FeCoSi in Pnma, at 5 GPa by r2SCAN -> magnetic moment 1.09 μB per atom
SnGeS3, 2D sheet, +1% biaxial strain in its plane by HSE06@PBE -> ionization potential (IP) 6.27 eV
EuLiTeF in P4/nmm by HSE06 (remark: doubtful) -> harmonic mean of the directional hole effective masses 1.994 m₀
rhombohedral RhFeNi2O6 in R3, R3 order with 75% unlike pairs by vdW-DF2 (remark: doubtful) -> density of states within about 0.4 eV of the Fermi energy 0.668 states/eV per atom, spin polarization P close to the Fermi level -16.96 %, largest atomic spin magnetic moment 1.441 μ_B
PbRh2S6 in P-31m by PBEsol -> stiffness matrix element C33 104.6 GPa, stiffness matrix element C44 36.37 GPa, Poisson's ratio from the Hill-averaged bulk and shear moduli 0.349, polycrystalline longitudinal elastic wave velocity v_l 4.668 km s⁻¹, transverse sound velocity v_t of the polycrystalline aggregate 2.250 km s⁻¹, elastic Debye temperature θ_D 283.6 K
monoclinic Sc6ZrTiO2 in Cm, on the lattice of Sc6HfZrO2 by PBEsol+DMFT -> highest long-lived on-site d-electron moment in the paramagnetic (PM) phase 0.541 μ_B, highest instantaneous on-site magnetic moment of the d electrons 1.769 μ_B, QP mass enhancement 1.115
rhombohedral Rb4CdAs2 in R-3m, on the lattice of K4CdAs2 by PET-OMAD-S+D3(BJ) (machine-learned potential) -> bulk modulus 26 GPa
tetragonal Mn5MoSi2 in P-4m2 by PET-OMat-S (machine-learned potential) -> stiffness matrix element C44 114.8 GPa, Poisson's ratio from the Hill-averaged bulk and shear moduli 0.271, polycrystalline longitudinal elastic wave velocity v_l 6.902 km s⁻¹, transverse sound velocity v_t of the polycrystalline aggregate 3.870 km s⁻¹, elastic Debye temperature θ_D 565.3 K
hexagonal WC in P-6m2, +1.5% biaxial strain in the (11-20) plane by HSEsol -> calculated band-gap energy 0.00 eV; vs experimental value: unstrained WC (P-6m2): band gap = 0 eV (a metal, no gap)
alpha-MoB2 in P6/mmm by PBEsol -> density of states within about 0.2 eV of the Fermi energy 0.488 states/eV per atom, average v_F 6.439 10⁵ m/s, Voigt–Reuss–Hill shear modulus 174.7 GPa, E_Hill 443.4 GPa, stiffness matrix element C11 618.5 GPa, stiffness matrix element C12 135.7 GPa; vs experimental value: MoB2 (phase not stated): Young's modulus = 569 GPa
tetragonal CoPt4Zn in P4/mmm by rVV10 -> density of states within about 0.2 eV of the Fermi energy 0.782 states/eV per atom, spin polarization P close to the Fermi level -41.07 %, Voigt–Reuss–Hill shear modulus 74.70 GPa, E_Hill 199.5 GPa, stiffness matrix element C11 351.1 GPa, stiffness matrix element C12 104.1 GPa
hexagonal MnTe in P6_3/mmc, +2% biaxial strain in the (0001) plane, other dimensions held by HSE06 -> largest atomic spin magnetic moment 4.352 μ_B; vs experimental value: unstrained MnTe (NiAs type, P63/mmc): ordered moment = 5 μB (for Mn)